Task: estimate the DFT-r2SCAN result for manganese monosilicide (MnSi) in P4/mmm.
Answer: net moment 0.00 μB per atom
As measured, MnSi (B20, P213) has a saturation moment per atom of 0.2 μB (spontaneous moment per Mn; helimagnetic in zero field).

Q: What does r2SCAN+rVV10 give for CdZnSb2 in Pca21?
A: The net moment is 0.00 μB per atom.

Q: What does DFT-r2SCAN give for SnCuTlCs2Te4 in P212121?
A: The net moment is 0.00 μB per atom.

Q: What does DFT-r2SCAN give for Sr6Ca2ScO9 in P-31m?
A: The net moment is 0.00 μB per atom.

Task: estimate the DFT-r2SCAN result for GeSiP2H2 in Cm.
Answer: net moment 0.00 μB per atom

Q: What does DFT-r2SCAN give for NbYN2 in R3m?
A: The net moment is 0.00 μB per atom.

Q: What does r2SCAN+rVV10 give for Be2LaB3O8 in P1?
A: The net moment is 0.00 μB per atom.

Q: What does r2SCAN+rVV10 give for Bi3SrBa6F8 in P4mm?
A: The net moment is 0.00 μB per atom.

Task: estimate the DFT-r2SCAN result for Pt5Si3 in Pbam.
Answer: net moment 0.00 μB per atom

Q: What does DFT-r2SCAN give for Al5Zn12Na2 in R-3m?
A: The net moment is 0.00 μB per atom.

Task: estimate the DFT-r2SCAN result for ScZr4Si3 in I4/mcm.
Answer: net moment 0.39 μB per atom

Task: estimate the DFT-r2SCAN result for B2AsP in Pmn21.
Answer: net moment 0.00 μB per atom

Q: What does DFT-r2SCAN give for beta-germanium(IV) nitride in P63/m?
A: The net moment is 0.00 μB per atom.

Q: What does DFT-r2SCAN give for SnGa2LiSb in P-4m2?
A: The net moment is 0.00 μB per atom.

Q: What does r2SCAN+rVV10 give for Ga3InSe4 in Pnma?
A: The net moment is 0.00 μB per atom.

Task: estimate the DFT-r2SCAN result for Al4LaNaSi4 in C2/m.
Answer: net moment 0.00 μB per atom

Task: estimate the DFT-r2SCAN result for FeLuLiH6 in F-43m.
Answer: net moment 0.00 μB per atom

Q: What does r2SCAN+rVV10 give for AgInSnSe4 in I-4?
A: The net moment is 0.00 μB per atom.

Q: What does r2SCAN+U give for Cu4GeO4 in I41/a?
A: The net moment is 0.00 μB per atom.

Q: What does DFT-r2SCAN give for MgCu2Te2 in P-3m1?
A: The net moment is 0.00 μB per atom.

Task: estimate the DFT-PBEsol result for bromellite (beryllia).
Answer: net moment 0.00 μB per atom

Task: estimate the DFT-HSE06 result for cadmium(II) oxide (CdO) in F-43m.
Answer: net moment 0.00 μB per atom

Task: estimate the DFT-r2SCAN result for Ga2CsF6 in Fd-3m.
Answer: net moment 0.00 μB per atom

Task: estimate the DFT-r2SCAN result for Ca2Mg(CO3)3 in C2.
Answer: net moment 0.00 μB per atom